Task: estimate the PBE0-D3(BJ)//ωB97X-D3(BJ) result for the gas-phase electron-impact dissociative ionization SO2Cl2 + e⁻ → O⁺ + SOCl2 + 2e⁻ (remark: not checked against measurements).
Answer: thermochemical threshold E_th(0 K) 17.81 eV

Q: What does ωB97M-V//ωB97X-D3(BJ) give for the gas-phase ion-pair formation e⁻ + Cu(acac)(PF3) → Cu(acac)⁺ + PF3⁻ + e⁻ (acac: acetylacetonato) (remark: not checked against measurements; the double hybrid and the other functionals disagree)?
A: The thermochemical threshold E_th(0 K) is 9.42 eV.

Q: What does r²SCAN-D4//ωB97X-D3(BJ) give for the gas-phase dissociative electron attachment e⁻ + PMe2(NHMe) → PMe2⁻ + NHMe (remark: not checked against measurements)?
A: The thermochemical threshold E_th(0 K) is 2.43 eV.

Task: estimate the PBE0-D3(BJ)//ωB97X-D3(BJ) result for the gas-phase dissociative electron attachment e⁻ + Hf(OMe)4(OH2) → Hf(OMe)4⁻ + H2O (remark: not checked against measurements).
Answer: thermochemical threshold E_th(0 K) 1.08 eV

Q: What does B2GP-PLYP-D3(BJ)//ωB97X-D3(BJ) give for the gas-phase dissociative electron attachment e⁻ + SiMe2(OSiMe3)2 → (CH3)2SiOSi(CH3)2OSi(CH3)3 + CH3⁻ (parent molecule: octamethyltrisiloxane) (remark: not checked against measurements)?
A: The thermochemical threshold E_th(0 K) is 3.96 eV.

Q: What does B2GP-PLYP-D3(BJ)//ωB97X-D3(BJ) give for O⁻ production by DEA to gas-phase TeO(OH) with Te(OH) as the neutral fragment (remark: not checked against measurements)?
A: The thermochemical threshold E_th(0 K) is 2.42 eV.

Task: estimate the r²SCAN-D4//ωB97X-D3(BJ) result for the gas-phase dissociative ionization e⁻ + MoCl(NCMe) → Mo(NCMe)⁺ (rearranged) + Cl + 2 e⁻ (NCMe: acetonitrile) (remark: not checked against measurements; a ground state's spin is unsure).
Answer: thermochemical threshold E_th(0 K) 10.32 eV

Task: estimate the PBE0-D3(BJ)//ωB97X-D3(BJ) result for the gas-phase dissociative ionization e⁻ + SiMe(NC4H8) → Si(NC4H8)⁺ + CH3 + 2 e⁻ (ligand: pyrrolidino) (remark: not checked against measurements).
Answer: thermochemical threshold E_th(0 K) 9.37 eV

Q: What does r²SCAN-D4//ωB97X-D3(BJ) give for the gas-phase electron-impact dissociative ionization ScCl3(PH3) + e⁻ → PH3⁺ + ScCl3 + 2e⁻ (remark: not checked against measurements)?
A: The thermochemical threshold E_th(0 K) is 10.58 eV.

Q: What does r²SCAN-D4//ωB97X-D3(BJ) give for the gas-phase dissociative ionization e⁻ + Cu(hfac)(vtms) → Cu(hfac)⁺ + SiMe3(vinyl) + 2 e⁻ (hfac: hexafluoroacetylacetonato, vtms: vinyltrimethylsilane) (remark: not checked against measurements; the double hybrid and the other functionals disagree)?
A: The thermochemical threshold E_th(0 K) is 10.64 eV.

Task: estimate the B2GP-PLYP-D3(BJ)//ωB97X-D3(BJ) result for the gas-phase ion-pair formation e⁻ + InMe3(C2H4) → InMe3⁻ + C2H4⁺ + e⁻ (remark: not checked against measurements).
Answer: thermochemical threshold E_th(0 K) 10.36 eV

Task: estimate the r²SCAN-D4//ωB97X-D3(BJ) result for the gas-phase dissociative electron attachment e⁻ + Co(SiCl3)(CO)2 → Co(CO)2 + SiCl3⁻ (remark: not checked against measurements; the double hybrid and the other functionals disagree; a ground state's spin is unsure).
Answer: thermochemical threshold E_th(0 K) -0.62 eV

Task: estimate the ωB97M-V//ωB97X-D3(BJ) result for the gas-phase ion-pair formation e⁻ + TeH(OEt) → TeH⁻ + OEt⁺ (rearranged) + e⁻ (remark: not checked against measurements).
Answer: thermochemical threshold E_th(0 K) 6.23 eV

Q: What does PBE0-D3(BJ)//ωB97X-D3(BJ) give for the gas-phase electron-impact dissociative ionization SiF2(NH2)2 + e⁻ → F⁺ + SiF(NH2)2 + 2e⁻ (remark: not checked against measurements)?
A: The thermochemical threshold E_th(0 K) is 24.23 eV.

Q: What does ωB97M-V//ωB97X-D3(BJ) give for the gas-phase ion-pair formation e⁻ + MoCl2(PMe3) → MoCl(PMe3)⁺ + Cl⁻ + e⁻ (remark: not checked against measurements)?
A: The thermochemical threshold E_th(0 K) is 6.96 eV.

Task: estimate the ωB97M-V//ωB97X-D3(BJ) result for the gas-phase electron-impact dissociative ionization Rh(CO)3 + e⁻ → CO⁺ + Rh(CO)2 + 2e⁻ (remark: not checked against measurements).
Answer: thermochemical threshold E_th(0 K) 15.47 eV

Task: estimate the ωB97M-V//ωB97X-D3(BJ) result for the gas-phase dissociative electron attachment e⁻ + EtCp → C7H8 (SMILES CCC1=CC=C[C]1) + H⁻ (parent molecule: ethylcyclopentadienyl radical) (remark: not checked against measurements).
Answer: thermochemical threshold E_th(0 K) 4.14 eV

Q: What does B2GP-PLYP-D3(BJ)//ωB97X-D3(BJ) give for the gas-phase dissociative ionization e⁻ + InMe2(SiMe3) → InMe(SiMe3) + CH3⁺ + 2 e⁻ (remark: not checked against measurements)?
A: The thermochemical threshold E_th(0 K) is 12.35 eV.

Task: estimate the PBE0-D3(BJ)//ωB97X-D3(BJ) result for the gas-phase dissociative electron attachment e⁻ + BiI3 → BiI2⁻ + I (remark: not checked against measurements).
Answer: thermochemical threshold E_th(0 K) -0.57 eV

Q: What does ωB97M-V//ωB97X-D3(BJ) give for the gas-phase electron-impact dissociative ionization InBr3(C2H4) + e⁻ → C2H4⁺ + InBr3 + 2e⁻ (remark: not checked against measurements)?
A: The thermochemical threshold E_th(0 K) is 10.76 eV.

Q: What does B2GP-PLYP-D3(BJ)//ωB97X-D3(BJ) give for the gas-phase dissociative electron attachment e⁻ + Si(CH2Ph)(OMe)3 → Si(CH2Ph)(OMe)2⁻ + OCH3 (remark: not checked against measurements)?
A: The thermochemical threshold E_th(0 K) is 3.89 eV.

Task: estimate the B2GP-PLYP-D3(BJ)//ωB97X-D3(BJ) result for dissociative ionization of gaseous HfCl2(NH3) to HfCl2⁺ + NH3 + 2e⁻ by electron impact (remark: not checked against measurements).
Answer: thermochemical threshold E_th(0 K) 8.29 eV

Task: estimate the PBE0-D3(BJ)//ωB97X-D3(BJ) result for the gas-phase dissociative ionization e⁻ + BMe(NH2)2 → B(NH2)2⁺ + CH3 + 2 e⁻ (remark: not checked against measurements).
Answer: thermochemical threshold E_th(0 K) 10.22 eV

Q: What does PBE0-D3(BJ)//ωB97X-D3(BJ) give for the RhCl⁻ + Cl dissociation channel of electron attachment to an isolated RhCl2 molecule (remark: not checked against measurements)?
A: The thermochemical threshold E_th(0 K) is 1.73 eV.

Task: estimate the PBE0-D3(BJ)//ωB97X-D3(BJ) result for the gas-phase dissociative ionization e⁻ + SnF(NH2)2 → SnF(NH2) + NH2⁺ + 2 e⁻ (remark: not checked against measurements).
Answer: thermochemical threshold E_th(0 K) 12.26 eV

Task: estimate the B2GP-PLYP-D3(BJ)//ωB97X-D3(BJ) result for the gas-phase dissociative electron attachment e⁻ + Ga(vinyl)3 → Ga(vinyl)2⁻ + C2H3 (remark: not checked against measurements).
Answer: thermochemical threshold E_th(0 K) 2.43 eV

Task: estimate the r²SCAN-D4//ωB97X-D3(BJ) result for the gas-phase dissociative electron attachment e⁻ + Me2S → SMe + CH3⁻ (parent molecule: dimethyl sulfide) (remark: not checked against measurements).
Answer: thermochemical threshold E_th(0 K) 2.98 eV

Q: What does ωB97M-V//ωB97X-D3(BJ) give for the gas-phase dissociative electron attachment e⁻ + SiCl3(NEt2) → SiCl2(NEt2)⁻ + Cl (remark: not checked against measurements)?
A: The thermochemical threshold E_th(0 K) is 2.44 eV.

Task: estimate the ωB97M-V//ωB97X-D3(BJ) result for the gas-phase dissociative electron attachment e⁻ + ZrCp2Me → ZrCp2⁻ + CH3 (remark: not checked against measurements).
Answer: thermochemical threshold E_th(0 K) 2.69 eV

Task: estimate the ωB97M-V//ωB97X-D3(BJ) result for the gas-phase ion-pair formation e⁻ + Rh(acac)(cod) → Rh(acac)⁻ + cod⁺ + e⁻ (acac: acetylacetonato, cod: 1,5-cyclooctadiene) (remark: not checked against measurements; the double hybrid and the other functionals disagree; a ground state's spin is unsure; spin-contaminated).
Answer: thermochemical threshold E_th(0 K) 11.57 eV

Task: estimate the r²SCAN-D4//ωB97X-D3(BJ) result for the gas-phase dissociative electron attachment e⁻ + AlH3(NHMe2) → AlH2(NHMe2)⁻ + H (remark: not checked against measurements).
Answer: thermochemical threshold E_th(0 K) 3.38 eV

Q: What does PBE0-D3(BJ)//ωB97X-D3(BJ) give for the gas-phase ion-pair formation e⁻ + Ir(C5Me5)(cod) → Ir(C5Me5)⁻ + cod⁺ + e⁻ (cod: 1,5-cyclooctadiene) (remark: not checked against measurements)?
A: The thermochemical threshold E_th(0 K) is 12.77 eV.